monoclinic Ca2Sb2O7 (P21, #4) / r²SCAN+D3(BJ)-ATM (remark: without LO-TO splitting) / highest-frequency Γ mode without LO–TO splitting: 799 cm-1